{"compound": "clean Si(100)-p(2×2) surface with asymmetric dimers", "system": "surface Si atom (bonded to 3 Si, and to C of the adsorbate; 0.3 Å below the adsorbate-free surface's top heavy atom; one of 2 alike) beside intact adsorbed C2H4, adsorbate coverage of 0.85 per nm²", "method": "r2SCAN+rVV10", "r(Si-Si) [Å]": 2.35, "substrate–adsorbate bond distance d(Si–C) [Å]": 1.94}